Simulation summary

melt-quenched amorphous InGaZnO4 (quench rate 270 K/ps), In atom (bonded to 5 O at 2.06 to 2.35 Å), no defects, quench #4 by LAK on r2SCAN geometries (remark: such values missed their lab check, which had only other elements; a learned potential made the glass) => C_Q(¹¹⁵In) 240 MHz
a-In-Ga-O (cation ratio In:Ga = 3:1), In atom (bonded to 5 O; to 6 O without the defect; 2.48 Å from the defect) at an O vacancy (charge +2; the missing O was bonded to 3 In and 1 Ga; nearest metals Ga at 1.9 Å, In at 2.3 Å, In at 2.5 Å, In at 2.5 Å and In at 3.4 Å) by HSE06 on r2SCAN geometries (remark: such values missed their lab check, which had only other elements; a learned potential made the glass; includes a lasting rearrangement of the glass) => C_Q(¹¹⁵In) -149 MHz
In2O3 in the amorphous phase, In atom (bonded to 4 O at 2.04 to 2.12 Å), no defects, quench #3 by HSE06 on r2SCAN geometries (remark: such values missed their lab check, which had only other elements; a learned potential made the glass) => C_Q(¹¹⁵In) 195 MHz
a-In–Ga–Zn–O with cation ratio In:Ga:Zn = 2:1:1, In atom (bonded to 5 O; 3.92 Å from the defect) at an O vacancy (charge 0; the missing O was bonded to 1 In, 1 Ga and 1 Zn; nearest metals Ga at 1.5 Å, In at 1.9 Å, Zn at 2.5 Å, Ga at 3.4 Å and Zn at 3.5 Å) by LAK on r2SCAN geometries (remark: such values missed their lab check, which had only other elements; a learned potential made the glass; the sign means little, as η is near 1) => C_Q(¹¹⁵In) 196 MHz